First-principles data

With r²SCAN+rVV10//rev-vdW-DF2, we obtain for H2(ads) on O-precovered Ru(10-15) with an O areal density of 8.9 × 10^14 cm⁻² (slab area 1.35 × 10⁻¹⁴ cm² per cell) (remark: the same calculation in rev-vdW-DF2 missed its lab check on clean surfaces; it may split as it lands; the search may have missed a lower arrangement of the layer) a change in adsorbate binding energy from the clean surface (positive = weakened, negative = strengthened) of 0.42 eV.
Calculations on atomic hydrogen bound to Mo(110) in the presence of 2.3 preadsorbed Cp ligands per nm² (slab area 1.75 × 10⁻¹⁴ cm² per cell) with r²SCAN+rVV10//rev-vdW-DF2 (remark: the same calculation in rev-vdW-DF2 missed its lab check on clean surfaces; the clean surface's cell may differ in width) yield a change in adsorbate binding energy from the clean surface (positive = weakened, negative = strengthened) of -0.03 eV.